DFT results

## amorphous In-Ga-Zn oxide (In:Ga:Zn = 4:1:1), In atom (bonded to 6 O; 3.95 Å from the defect) at an O vacancy with one H 2.5 Å away (charge -1; as H on metal; the missing O was bonded to 4 In; the metals nearest to the vacant site are In at 1.9 Å, In at 2.0 Å, In at 2.0 Å, In at 2.4 Å and In at 3.7 Å)
LAK on r2SCAN geometries results
remark: such values missed their lab check, which had only other elements; a learned potential made the glass; the structure isn't a minimum in HSE06; it may ionize in a larger cell; metals trap two of the electrons, and in HSE06 such forms are almost never as stable as charge +1; includes a lasting rearrangement of the glass
¹¹⁵In nuclear quadrupole coupling constant (C_Q): 108 MHz

## amorphous SiO2 (4.1 F nm⁻²), etch step (*O)2SiF2 + Cl2(g) → (*O)SiClF2 + *OCl (Cl2 breaking the Si-O back bond), at a site where one Si atom starts bonded to F at 1.56, F at 1.58, O at 1.60, O at 1.61 Å, 1.45 nm² cell
rev-vdW-DF2//r2SCAN+rVV10 results
remark: r2SCAN+rVV10 missed its lab check on barriers; a lower path may exist; one patch of a glass that a learned potential made; one site of one small amorphous model; the surface is metastable, as it has a lower form
activation barrier relative to the adsorbed state: 2.66 eV
TS energy relative to separated reactants: 2.36 eV
E_a,rev: 1.06 eV
overall activation energy, taken as the largest climb from any state to a later one: 2.66 eV

## As dangling bond (backed by two Ga and one As) with S in place of the As near the interface of Al2O3 on As-terminated GaAs(001), 1.2 Å into the GaAs from interface 2, the lower As-terminated (001) face of GaAs against Al2O3
DFT-HSE06 results
remark: one site in one model
net spin moment, q = 0: 0.00 μB
shortest bond length of the S atom, to As, charge state 0: 2.313 Å
partial charge of the sulfur atom from intrinsic atomic orbitals, charge state 0: -0.18 e

## beta-Si3N4 [P63/m], interstitial Au, charge +1, no free-carrier scattering, 1e20 defects/cm³, 300 K, relaxation-time approximation
PBEsol (partly with r2SCAN force constants) + T-matrix and Boltzmann transport results
remark: the same calculation in r2SCAN missed its lab check on dopants that give free carriers; the defect's scattering is probably a little low; this method makes the pure crystal's conductivity far too high
vibrational frequency below which modes carry 50% of the phonon heat flux: 6.2 THz
phonon mean free path at 50% cumulative thermal conductivity: 87 nm

## Si0.5Ge0.5(100)-(2×1), with one Cl on each dimer atom, one impact of a neutral 25 eV Xe atom, incident along the normal, aimed at a point 0.1 Å from the highest Si atom, on a line that passes 0.64 Å from Cl 1.9 Å above the top and 0.10 Å from Si at the top, slab at 0 K, depths below the host's highest atom, negative above it
r2SCAN molecular dynamics results
remark: one trajectory, not a mean
substrate kinetic energy E_k at 1.3 fs: 0.00 eV
substrate kinetic energy E_k at 11.6 fs: 0.00 eV
substrate kinetic energy E_k at 22.3 fs: 0.01 eV
substrate kinetic energy E_k at 33.4 fs: 0.45 eV
substrate kinetic energy E_k at 43.3 fs: 3.97 eV
substrate kinetic energy E_k at 46.2 fs: 5.83 eV

## polar orthorhombic (Pca21) ZrO2 with C on 3.12% of the anion sites and compensating vacancies on 3.12% of the O sites, stress-free, Zr32C2O60 cell, uniform polarization reversal through the tetragonal structure
HSE06 on r2SCAN+rVV10 geometries results
remark: not checked against measurements; the reversed state isn't stable
E_b to reach the tetragonal phase: 15.6 meV per formula unit

## GaAs (F-43m) with Pb on 6.25% of the Ga sites (1.4×10²¹ cm⁻³), periodic array of neutral dopants, at the undoped r2SCAN lattice, no spin-orbit coupling
DFT-r2SCAN results
remark: not checked against measurements; its carriers are neither clearly free nor bound
VBM shift upon doping, with host-core alignment: -0.004 eV
fraction of spectral weight preserved at the valence band edge: 96 %
Pb contribution to the valence band maximum: 2.3 %
VBM exchange splitting ΔE_ex (minority − majority): 0.023 eV

## bare anatase TiO2(101), Hf atom (bonded to 4 I, and to 2 O of the surface) of intact adsorbed HfI4, coverage 0.86 per nm²
r2SCAN+rVV10 results
shortest Hf–I bond: 2.80 Å
longest Hf–I bond length: 2.94 Å
length of the Hf-O bond to the substrate: 2.07 Å
height along the surface normal, measured from the adsorbate-free slab's topmost heavy atom: 1.5 Å

## hydroxylated (0001) surface of wurtzite ZnO with 5.6 bridging OH groups per nm², C atom (in CH3In; bonded to 3 H and In) of the adsorbed product of the step O-H* + O-InMe2* → (O)2InMe* + CH4 (earlier: InMe3 binds at O-H and loses Me as CH4), coverage 0.92 per nm²
PBEsol ΔSCF on r2SCAN+rVV10 geometries results
remark: not checked against measurements; the slab has an unscreened polarization field; the product may have lower forms
C 1s core-level shift (CLS) referenced to C with 3 H and one In as bonded neighbors in the free TMIn molecule: -1.71 eV

## non-crystalline In–Ga–Zn oxide with [In]:[Ga]:[Zn] = 1:4:1, O atom (neighbours Ga at 1.91 Å (which has 5 O), Zn at 2.12 Å (4 O), In at 2.12 Å (5 O), In at 2.37 Å (6 O); 2.41 Å from the defect) at an O vacancy (charge +2; the missing O was bonded to 2 Ga and 1 Zn; nearest metals Ga at 1.9 Å, Zn at 2.1 Å, Ga at 2.6 Å, Ga at 3.4 Å and Ga at 3.4 Å), 1 eV broadening, energy scale calibrated to ZnO's measured peak
r2SCAN with a full core hole results
remark: such values missed their lab check; a learned potential made the glass; includes a lasting rearrangement of the glass
O K-edge XANES onset energy at σ = 0.25 Mb: 531.99 eV
centre of gravity of the oxygen K-edge X-ray absorption spectrum over 528–548 eV: 538.42 eV
oxygen K-edge absorption peak energy (1st of 3 peaks): 534.8 eV
absorption peak position E_peak at the O K edge (peak 2 of 3): 538.6 eV
position of the 3rd of 3 oxygen K-edge X-ray absorption peaks: 545.7 eV

## monoclinic ZrO2 [P21/c], Au on Zr's site, charge -2, spin 1/2, about C1 symmetry, nucleus: O with 2 Zr at 1.98 to 2.12 Å and 1 Au at 2.06 Å, 2.06 Å from the atom with the most spin
DFT-HSE06 results
oxygen-17 hyperfine interaction tensor eigenvalue closest to zero: -45.7 MHz
intermediate-magnitude principal value of the ¹⁷O hyperfine tensor: -45.9 MHz
oxygen-17 hyperfine interaction tensor eigenvalue farthest from zero: -89.7 MHz
core spin-polarisation contribution to A_iso(¹⁷O): 11.6 MHz

## amorphous Zr2Al2O7, reaction Al-O + H2 → Al-H + H-O of one molecule with one Al-O bond, at one 1.83 Å bond picked as typical, with the attacked Al bonded to 5 O, and the leaving O to 2 Al and 1 Zr at angles of 105° and 152° to the bond
PBE0-D3(BJ) on r2SCAN+rVV10 geometries results
remark: the same calculation in r2SCAN+rVV10 missed its lab check on reaction energies; a learned potential made the glass; other bonds change too; the search is unsure in glasses with a metal
ΔE_r with respect to the isolated gas molecule and the empty glass host (exothermic if < 0): 1.37 eV